Simulation summary

At the rev-vdW-DF2 level, the band of the O-H stretch of hydrogen-bonded OH bonded to Si (the 2nd highest in wavenumber of 3 such; one mode per cell) at the reacting site after the step O-H* + Hf(NEtMe)4 → O-Hf(NEtMe)3* + HNEtMe on amorphous SiO2 surface with 4.1 OH groups per nm² (simulation cell of 1.5 nm²) (remark: such values missed their lab check in r2SCAN+rVV10; one small patch, and a learned potential made the glass; the product may have lower forms) shows a harmonic wavenumber of 3186 cm-1.
At the GGA-PBEsol level, the band of the Si-H stretch of SiH bonded to three Si (2 modes per cell) at the reacting site before the step PH3(g) → PH2* + H* (at two bonded surface atoms (bare Si and bare Si)) on Si(110) with adsorbed H covering the rest of the surface (simulation cell of 1.3 nm²) shows a harmonic wavenumber (intensity-weighted mean) of 2081 cm-1.